[r2SCAN meta-GGA] C at an interstitial site near the interface between (0001)-oriented 4H-SiC and its Al2O3 overlayer, 5.4 Å into the 4H-SiC from interface 2, the C face, (000-1), of 4H-SiC against Al2O3, bonded to 1 C + 2 Si at charge +2, bonded to 4 Si at charge -2, Fermi level at the VBM of 4H-SiC, against graphite (remark: one site in one model; not checked against measurements): ΔHf (q = +1) = 4.96 eV, ΔHf (q = 0) = 6.15 eV
[DD-RSH-CAM] ceria (CeO2) (Fm-3m), Ag on Ce's site (remark: less sure for a partly filled d or f shell; r2SCAN misplaces the host's 4f levels): (-1/+2) charge transition level above the VBM = 1.94 eV, (-1/+2) charge transition level below the CBM = 3.19 eV, (-3/-1) charge transition level above the VBM = 2.13 eV, (-3/-1) charge transition level below the CBM = 3.00 eV